DFT results

amorphous InGaZnO4, O atom (bonded to 3 In and 1 Zn; 2.37 Å from the defect) at interstitial H (charge -1; as H on metal; nearest metals Zn at 1.8 Å, In at 1.8 Å, In at 2.6 Å, In at 3.2 Å and Ga at 3.3 Å) by r2SCAN meta-GGA (remark: not checked against measurements; a learned potential made the glass; usually not the lowest form at this charge; includes a lasting rearrangement of the glass; without the cell's charged background, about 0.2 eV higher per unit of positive charge; with the core hole its sign may differ) -> ΔE_B(O 1s, initial state) with respect to the pristine-film O average -0.16 eV, O 1s binding energy shift without final-state effects, relative to the same atom in the absence of the defect 0.01 eV